Computed values

TbPO4 (I41/amd)
functional: r2SCANh
highest zone-centre mode frequency (LO/TO splitting included): 1201 cm^-1

cubic barium fluoride (Fm$\bar{3}$m)
functional: r2SCAN+D3
highest zone-centre mode frequency (LO/TO splitting included): 344 cm^-1
ν$_{LO}$(Γ): 344 cm^-1
experiment: zone-centre LO phonon = 326 cm⁻¹ (infrared absorption)

Ti$_3$GeC$_2$ MAX phase
functional: GGA-PBEsol
remark: the same as without the splitting, since it is a metal in PBEsol
highest zone-centre mode frequency (LO/TO splitting included): 679 cm^-1

zircon-type thulium phosphate
functional: r2SCAN0
highest zone-centre mode frequency (LO/TO splitting included): 1239 cm^-1

sulvanite Cu$_3$VS$_4$ (P$\bar{4}$3m)
functional: GGA-PBE
highest zone-centre mode frequency (LO/TO splitting included): 443 cm^-1

211 MAX phase Ta$_2$AlC
functional: optB88-vdW
remark: the same as without the splitting, since it is a metal in optB88-vdW
highest zone-centre mode frequency (LO/TO splitting included): 652 cm^-1

chromium(III) oxide (R$\bar{3}$c)
functional: r2SCAN+D4
remark: with HSE06's ε∞
highest zone-centre mode frequency (LO/TO splitting included): 755 cm^-1

Ta$_4$AlC$_3$ MAX phase
functional: revPBE
remark: the same as without the splitting, since it is a metal in revPBE
highest zone-centre mode frequency (LO/TO splitting included): 663 cm^-1

covellite CuS (P63/mmc)
functional: optB88-vdW
remark: the same as without the splitting, since it is a metal in optB88-vdW
highest zone-centre mode frequency (LO/TO splitting included): 418 cm^-1

tetragonal neodymium vanadate
functional: r2SCAN+rVV10
highest zone-centre mode frequency (LO/TO splitting included): 961 cm^-1

spinel CdCr2O4 (Fd-3m)
functional: PBEsol+U, on the crystal relaxed again in that, with a U of 2.8 eV on Cr
highest zone-centre mode frequency (LO/TO splitting included): 667 cm^-1

chalcopyrite-type zinc tin phosphide
functional: r2SCAN+rVV10
highest zone-centre mode frequency (LO/TO splitting included): 364 cm^-1

rock-salt strontium sulfide
functional: HSE
highest zone-centre mode frequency (LO/TO splitting included): 288 cm^-1
ν$_{LO}$(Γ): 288 cm^-1
experiment: zone-centre LO phonon = 282 cm⁻¹